Na5TlIn2Ga2 [I-4] was studied in r2SCAN meta-GGA, where its formation energy from the elements equals -0.12 eV per atom.
Within r2SCAN meta-GGA, CuGeF7 [Imma] is found to have a formation energy from the elements of -2.15 eV per atom.
Within r2SCAN meta-GGA, LiPdS [P4/nmm] is found to have a formation energy from the elements of -0.61 eV per atom.
Within r2SCAN meta-GGA, ZrIrP [P63mc] is found to have a formation energy from the elements of -1.14 eV per atom.
Li2HfTeO6 [R3] was studied in r2SCAN meta-GGA, where its formation energy from the elements equals -2.33 eV per atom.
Within DFT (PBE), Ge5O3(BO3)2Te4 [C2] is found to have a formation energy from the elements of -1.26 eV per atom.
Ti5VGa2 [P-4m2] was studied in DFT (PBEsol), where its formation energy from the elements equals -0.30 eV per atom.
V2IrB2 [P4/mbm] was studied in r2SCAN meta-GGA, where its formation energy from the elements equals -0.70 eV per atom.